Formula  Symmetry  Functional  Remark  Result  expt.
Rb2NaDyF6  Fm-3m, cubic  hybrid DFT (HSE06)  4f levels left out  theoretical minimum direct band gap 8.81 eV  -
MgFe(CO3)2  P-1  GW (G₀W₀@r²SCAN)  -  theoretical minimum direct band gap 4.41 eV; theoretical SOC-corrected band gap 4.41 eV; Z(VBM) 0.72; QP weight at the CBM 0.73  -
SrMnTaO5  C2/c, monoclinic  hybrid DFT (HSE06)  -  theoretical minimum direct band gap 2.96 eV; theoretical SOC-corrected band gap 2.89 eV  -
Na8As2Se  C2/m, monoclinic  hybrid DFT (HSE06)  -  theoretical minimum direct band gap 0.86 eV; theoretical SOC-corrected band gap 0.80 eV  -
CsNaTlSb  R3m, rhombohedral  hybrid DFT (HSE06)  -  theoretical minimum direct band gap 1.37 eV; theoretical SOC-corrected band gap 0.75 eV; theoretical spin-orbit-corrected direct band-gap energy 0.95 eV  -
Ca3Fe2O5Br2  I4/mmm, tetragonal  hybrid DFT (HSE06)  -  theoretical minimum direct band gap 3.72 eV  -
FeAs4  C2/m  hybrid DFT (HSE06)  -  theoretical minimum direct band gap 0.84 eV; theoretical SOC-corrected band gap 0.65 eV; theoretical spin-orbit-corrected direct band-gap energy 0.81 eV  -
KNaSmTaO5  P4/nmm, tetragonal  hybrid DFT (HSE06)  4f levels left out  theoretical minimum direct band gap 5.08 eV; theoretical SOC-corrected band gap 5.08 eV; theoretical spin-orbit-corrected direct band-gap energy 5.08 eV  -
FrRhH4  C2/c, monoclinic  hybrid DFT (HSE06)  -  theoretical minimum direct band gap 2.22 eV; theoretical SOC-corrected band gap 2.22 eV; theoretical spin-orbit-corrected direct band-gap energy 2.22 eV  -
Rb3LiPa2S6  C2/m, monoclinic  hybrid DFT (HSE06)  -  theoretical minimum direct band gap 2.19 eV  -
Na2ThGeS4  P2/m, monoclinic  hybrid DFT (HSE06)  -  theoretical minimum direct band gap 2.49 eV; theoretical SOC-corrected band gap 2.20 eV; theoretical spin-orbit-corrected direct band-gap energy 2.49 eV  -
P  Pm  hybrid DFT (HSE06)  -  theoretical minimum direct band gap 2.17 eV; theoretical SOC-corrected band gap 1.68 eV  P (black phosphorus): band gap = 0.3 eV (multilayer); P (black phosphorus, Cmce): band gap = 0.3 eV (direct)
LiTl2Cr3F12  C2  hybrid DFT (HSE06)  -  theoretical minimum direct band gap 4.96 eV; theoretical SOC-corrected band gap 4.94 eV  -
K2BiIO6  Fm-3m, cubic  DFT (r2SCAN)  -  theoretical minimum direct band gap 2.18 eV; theoretical SOC-corrected band gap 1.51 eV  -
CsAuBrCl2  I4/mmm  r²SCAN+rVV10  -  theoretical minimum direct band gap 0.68 eV; theoretical SOC-corrected band gap 0.63 eV  -
C36H42Cr  C2, monoclinic  hybrid DFT (HSE06)  -  theoretical minimum direct band gap 2.99 eV  -